Crystal; Symmetry; Case; Method; Remark; Result
hafnium(IV) oxide; Pca2_1; H in an interstitial position paired with a Sr-for-Hf substitution (H_i–Sr_Hf), charge 0, spin 1/2, about C1 symmetry, nucleus: Sr with 7 O at 2.32 to 2.49 Å and 1 H at 2.41 Å, part of the defect, 2.32 Å from the atom with the most spin; r²SCAN on HSE06 geometries; "this charge is never the stable one; the electron may be partly the host's own; the isotropic part lacks core polarization"; "isotropic ⁸⁷Sr hyperfine coupling constant -25.6 MHz; ⁸⁷Sr anisotropic hyperfine coupling b (A∥ = a + 2b) -7.19 MHz"
amorphous multicomponent oxide with In, Ga and Zn cations in a mole ratio of 4:1:1; -; "In atom (bonded to 5 O; to 6 O without the defect; 2.57 Å from the defect) at interstitial H (charge -1; as a hydroxyl; nearest metals In at 2.6 Å, In at 2.7 Å, In at 2.7 Å, In at 3.0 Å and In at 3.1 Å)"; r²SCAN; "not checked against measurements; a learned potential made the glass; it may ionize in a larger cell; metals trap two of the electrons, and in HSE06 such forms are almost never as stable as charge +1; without the cell's charged background, about 0.2 eV higher per unit of positive charge; with the core hole its sign may differ"; "initial-state ΔBE(In 1s) vs. the In mean in the defect-free film -0.44 eV; ΔE_B(In 1s, initial state) with respect to the same site in the defect-free cell -0.18 eV"
amorphous In-Ga-Zn oxide (In:Ga:Zn = 2:1:1); -; "O atom (bonded to 1 In, 1 Ga and 1 Zn; 3.23 Å from the defect) at interstitial H (charge -1; as H on metal; nearest metals In at 1.8 Å, In at 1.9 Å, Zn at 2.7 Å, Zn at 3.0 Å and In at 3.2 Å)"; r²SCAN; "not checked against measurements; a learned potential made the glass; usually not the lowest form at this charge; without the cell's charged background, about 0.2 eV higher per unit of positive charge; with the core hole its sign may differ"; "initial-state ΔBE(O 1s) vs. the O mean in the defect-free film -0.40 eV; ΔE_B(O 1s, initial state) with respect to the same site in the defect-free cell 0.05 eV"
In–P bond scission in InCl2(H2O)-PH2, a molecular model of InP, via acidic hydrolysis with H3O⁺ in water; -; 3 more waters included explicitly, 1 mol dm⁻³ etchant, proceeds by hydrolysis; ωB97M-V/SMD//B3LYP-D4; "this method missed its lab check; the metal has fewer neighbors than in many solids, so may react far more easily than its film; the metal may hold too few waters; ωB97M-V's barriers on metals are below measured ones"; "gas-phase electronic energy term in the Gibbs free energy barrier ΔG‡ at 25 °C -29.9 kJ/mol; implicit solvation contribution to the free energy barrier at 25 °C 37.8 kJ/mol; ZPE part of the Gibbs barrier (25 °C) 0.1 kJ/mol; thermal enthalpy component of the free energy barrier at 25 °C -3.5 kJ/mol; entropy term (-TΔS) of the free energy barrier at 25 °C 62.6 kJ/mol"
a 6-layer stack of BN in Ab Bc Ca Bc Ca Bc stacking; -; sites lettered from the bottom, anions in capitals; rev-vdW-DF2 with spin-orbit coupling; not checked against measurements; "VBM weight on layer 6 from the bottom 0.00 %; conduction band minimum at M relative to the top vacuum level -1.770 eV; CBM weight on layer 1 from the bottom 5 %; CBM weight on layer 2 from the bottom 16 %; CBM weight on layer 3 from the bottom 46 %; CBM weight on layer 4 from the bottom 20 %"
gallium(III) antimonide; F-43m; recoil event initiated on the gallium sublattice, PKA bonded to 4 Sb, 144-atom supercell, 0 K, recoil along [0.34 0.92 -1], 49° from the direction to a bonded neighbor, impact parameter 1.1 Å relative to the Ga atom 4.2 Å ahead; r²SCAN molecular dynamics; -; "maximum PKA displacement at a recoil energy of 5.76 eV 3.31 Å; maximum PKA displacement at a recoil energy of 6.31 eV 3.58 Å; maximum PKA displacement at a recoil energy of 6.91 eV 5.53 Å"
clean InP(110); -; "O atom (in O3Ru; bonded to Ru, and to P and In of the surface) of reacted RuO4 (split into O3Ru (on In and P) and O (on In and P)), surface coverage 0.68 nm⁻²"; r²SCAN ΔSCF on r²SCAN+rVV10 geometries; "its lab check passed, but had no case like this; other products may be lower"; O 1s BE (vs. E_vac of the adsorbate-free surface, one-point calibration to experiment) 536.57 eV
bare hexagonal La2O3(0001); -; ordered monolayer of the phosphonic acid C12H27O3P (R-PO(OH)2 → RPO3H* + H*, R = dodecyl, H* on a surface anion), surface density 4.99 molecules per nm², 2 in each cell; rev-vdW-DF2; "protons moved, so the layer isn't quite the equation's product; includes a rearrangement of the surface"; "number of gauche dihedrals in the tail chains 0 per cell; average number of bonds formed with the substrate 5 per molecule; mean bond length between adsorbate O and surface La 2.66 Å"
gaseous AlHCl; -; name: chlorohydridoaluminium; binary-encounter-Bethe (BEB) theory on G0W0 levels//ωB97X-D3(BJ); not checked against measurements; energy of the electron-impact ionisation cross-section maximum 58 eV
wurtzite aluminium nitride; -; vacant Al site paired with a Si-for-Al substitution (VAl–SiAl), total magnetization (μB): 1 for q = -1, 0 for q = -2, metastable minimum for q = -1; r²SCAN; such barriers missed their lab check, and real ones can be far lower; "classical barrier for electron capture at charge state -1 (configuration-coordinate diagram) 1.68 eV; ΔE_b for e⁻ capture (Marcus), initial charge state -1 2.34 eV; hole capture barrier from Marcus theory (initial charge state -2) 0.72 eV"
orthorhombic (Pca2_1) HfO2(001) ferroelectric capacitor with W(110) electrodes at zero bias; -; 8 cation planes thick, bcc W strained to fit the film, abrupt single-domain model, polarization counted from cubic fluorite, with 1/2 O added and 1/2 H added for each outermost cation at its top interface, at the bottom electrode; PBEsol on r²SCAN+rVV10 geometries; "the same calculation in r2SCAN+rVV10 missed its lab check; includes any change in the interface's bonding"; Φ_n(P away from electrode) − Φ_n(P toward electrode) -0.50 eV
elemental ruthenium; P6_3/mmc; Mo randomly substituted for Ru, defect-to-lattice-site ratio 12.0:100; GGA-PBEsol; -; "RMS atomic displacement from lattice sites 0.03 Å; maximum principal strain of any cell against the equal-volume ideal crystal, uncertainty up to 2 percentage points 0.2 %"